TiW2 (space group I4/mmm), (1 0 0) slab, 11.0 Å thick film; DFT (r2SCAN); mean density of states in a window of roughly ±0.2 eV centred on E_F 0.917 states/eV per atom
SrCaPtAu (space group F-43m), (110) surface, 5.1 Å film; DFT (PBEsol) (remark: doubtful); mean density of states in a window of roughly ±0.2 eV centred on E_F 0.432 states/eV per atom
ScTiN (space group Pnma), (1 0 0) slab, 5.3 Å thick film; DFT (r2SCAN) (remark: doubtful: the cells may differ in a second way, such as a distortion that only some of them made, so their differences needn't come from the stated change); mean density of states in a window of roughly ±0.2 eV centred on E_F 0.842 states/eV per atom
Co4Ni (space group Immm), (0 1 0) slab, 7.0 Å thick film; DFT (r2SCAN); mean density of states in a window of roughly ±0.2 eV centred on E_F 0.894 states/eV per atom; spin polarization near E_F -66.58 %; maximum local spin moment 2.001 μB
ScZnIn (space group P-62m); r²SCAN+SOC; mean density of states in a window of roughly ±0.2 eV centred on E_F 0.647 states/eV per atom
Pt2Ni5 (space group I4/mmm), (101) surface, 7.9 Å film; DFT (r2SCAN); mean density of states in a window of roughly ±0.2 eV centred on E_F 0.997 states/eV per atom; spin polarization near E_F -57.54 %; maximum local spin moment 1.031 μB
RhPdZnAl (space group P4mm); DFT (PBEsol); mean density of states in a window of roughly ±0.2 eV centred on E_F 0.304 states/eV per atom; ⟨v_F⟩ 5.946 10⁵ m/s; modulus of rigidity (Hill average) 66.99 GPa; VRH Young's modulus 179.5 GPa; elastic constant C11 233.4 GPa; elastic constant C12 170.1 GPa
ScRu2CoGa4 (space group R-3m), (11-20) slab, 4.2 Å thick film; DFT (r2SCAN); mean density of states in a window of roughly ±0.2 eV centred on E_F 0.479 states/eV per atom; spin polarization near E_F -6.91 %; maximum local spin moment 1.850 μB
HgSnBi2 (space group R-3m); hybrid DFT (HSE06); mean density of states in a window of roughly ±0.2 eV centred on E_F 0.502 states/eV per atom; ⟨v_F⟩ 11.25 10⁵ m/s
AgIn8 (space group I4/mmm), (1 0 0) slab, 4.9 Å thick film; DFT (r2SCAN) (remark: doubtful); mean density of states in a window of roughly ±0.2 eV centred on E_F 0.725 states/eV per atom
HfTa4C5 (space group I4/m), (1 0 0) slab, 10.6 Å thick film; DFT (r2SCAN); mean density of states in a window of roughly ±0.2 eV centred on E_F 0.326 states/eV per atom
ordered W0.5Mo0.5Pt2 (space group P4/mmm), (1 1 0) slab, 5.8 Å thick film; DFT (PBEsol); mean density of states in a window of roughly ±0.2 eV centred on E_F 0.976 states/eV per atom